DFT results

Calculations on the (-111) surface of Cs4Ni2Te5S (space group P1) with HSE06, as a correction to r²SCAN+rVV10 (remark: a learned potential puts a cut that couldn't be used 0.10 J/m² lower) yield an ionisation potential at the HSE06 level of 4.10 eV and a hybrid-functional (HSE06) electron affinity at the most stable facet of 2.54 eV.
Calculations on the (001) surface of tetragonal PbO (space group P4/nmm) with HSE06, as a correction to r²SCAN yield an ionisation potential at the HSE06 level of 4.51 eV and a depth of the HSE06 conduction band minimum below the vacuum level of 2.27 eV.
With HSE06, as a correction to r²SCAN+rVV10, we obtain for the (010) surface of orthorhombic TlGaO2(OH)F·H2O (space group Cmc21) (remark: the crystal distorts in a learned potential) an ionisation potential at the HSE06 level of 5.52 eV and a hybrid-functional (HSE06) electron affinity at the most stable facet of 3.23 eV.
Calculations on the (001) surface of alpha-ZnP2 (space group P43212) with HSE06, as a correction to r²SCAN+rVV10 yield an ionisation potential at the HSE06 level of 5.32 eV and a depth of the HSE06 conduction band minimum below the vacuum level of 3.19 eV.
Calculations on the (112) surface of tetragonal Cd2GeS4 (space group I-4) with HSE06, as a correction to r²SCAN+rVV10 (remark: from the mean of two faces 0.5 eV apart) yield an ionisation potential at the HSE06 level of 7.22 eV and a depth of the HSE06 conduction band minimum below the vacuum level of 4.32 eV.
With HSE06, as a correction to r²SCAN+rVV10, we obtain for the (100) surface of monoclinic Hg3(BF4)2F4 (space group C2/c) (remark: a learned potential puts a cut that couldn't be used 0.07 J/m² lower) an ionisation potential at the HSE06 level of 9.47 eV and a hybrid-functional (HSE06) electron affinity at the most stable facet of 5.79 eV.
Calculations on the (010) surface of orthorhombic InBr (space group Cmcm) with HSE06, as a correction to r²SCAN+rVV10 yield an ionisation potential at the HSE06 level of 4.33 eV and a hybrid-functional (HSE06) electron affinity at the most stable facet of 3.10 eV.
With HSE06, as a correction to r²SCAN+rVV10, we obtain for the (211) surface of AuInS2 (space group P42/m) an ionisation potential at the HSE06 level of 6.91 eV and a hybrid-functional (HSE06) electron affinity at the most stable facet of 3.20 eV.
With HSE06, as a correction to r²SCAN+rVV10, we obtain for the (110) surface of orthorhombic Cu3VTe2Se2 (space group Cmm2) (against: TiO2) an ionisation potential at the HSE06 level of 4.56 eV and a depth of the HSE06 conduction band minimum below the vacuum level of 3.35 eV.
Calculations on the (100) surface of cubic TlYSe2 (space group Fd-3m) with HSE06, as a correction to r²SCAN+rVV10 yield an ionisation potential at the HSE06 level of 4.29 eV and a hybrid-functional (HSE06) electron affinity at the most stable facet of 2.74 eV.
With HSE06, as a correction to r²SCAN+rVV10, we obtain for the (101) surface of tetragonal Al2Ge2TeO10 (space group P42/mnm) (remark: about 1.0 eV more on a face of like energy) an ionisation potential at the HSE06 level of 8.76 eV and a hybrid-functional (HSE06) electron affinity at the most stable facet of 5.01 eV.
Calculations on the (001) surface of tetragonal KBeAs (space group P4/nmm) with HSE06, as a correction to r²SCAN+rVV10 yield an ionisation potential at the HSE06 level of 1.16 eV and a hybrid-functional (HSE06) electron affinity at the most stable facet of -0.54 eV.